DFT results

Calculations on Pd3Be [Cmcm] with DFT (r2SCAN) (remark: not checked against measurements) yield a squared Drude plasma energy (along a) of 38.0 eV², a squared Drude plasma energy (along b) of 27.3 eV² and a squared Drude plasma energy (along c) of 21.5 eV².